Computed values

[r²SCAN] Ag2HgSe4Sn in Pmn2_1: longest distance from Hg to its first shell of neighbours = 2.721 Å
[PBEsol] MnHgF2 in C2/m, +2% biaxial strain in the (001) plane: longest distance from Hg to its first shell of neighbours = 3.521 Å, strain normal to the (001) plane = -3.084 %
[HSE06] MgHgTe2 in Pmn21, -0.75% uniaxial strain along [010]: longest distance from Hg to its first shell of neighbours = 2.849 Å, mean transverse strain = 0.239 %
[r²SCAN] ordered PbZn0.5Hg0.5Te2 in P2/m, at 1.5 GPa: longest distance from Hg to its first shell of neighbours = 3.045 Å, change in volume = -2.923 %
[r²SCAN] ordered Zn0.6Cd0.2Hg0.2Se0.2Te0.8 in Pm, -3% uniaxial strain along [010]: longest distance from Hg to its first shell of neighbours = 2.805 Å, mean transverse strain = 0.925 %
[HSE06+D3] C2HgN2O2 in Cmce, at 4.5 GPa: longest distance from Hg to its first shell of neighbours = 2.022 Å, change in volume = -17.91 %